Calculated properties

r2SCAN+rVV10 predicts that a free-standing HfO2 slab (parent phase: monoclinic P21/c, orientation: (-101), cation layers: 8) (3 O per face in a 35 Å² surface unit cell, each replaced with 2 F) (remark: the same calculation in HSE06 missed its lab check; the k-mesh can miss a band edge) has an IP (bulk VBM, average of both sides) of 8.44 eV. one-shot HSE06 on r2SCAN+rVV10 orbitals and geometries gives a free-standing (001) slab of polar orthorhombic (Pca21) ZrO2 with 6 cation layers (27 Å² surface cell, each face with 1 O replaced at 2 F per O, polar along [001], faces identified by polarization as cut) (remark: not checked against measurements; the film left that phase as it relaxed, and what it became depends on the search; the k-mesh can miss a band edge) an ionization energy at the positive polar face of 8.91 eV, an ionization energy of the negative polar surface of 8.91 eV, an EA of the positively polarized surface of 3.46 eV, an electron affinity E_vac − EC on the side with negative bound polarization charge of 3.47 eV and a calculated band gap (counting any surface states) of 5.44 eV. r2SCAN+rVV10 gives a free-standing (-101) film of 8 cation layers cut from monoclinic (P21/c) Hf0.5Zr0.5O2 (Hf and Zr in alternate planes, with 2 H2O taken up on each face per 35 Å² cell) (remark: not checked against measurements; sensitive to the arrangement of H; the k-mesh can miss a band edge) an IP (average of both sides) of 6.63 eV, an electron affinity χ (two-surface average) of 2.25 eV and a calculated band gap (counting any surface states) of 4.37 eV.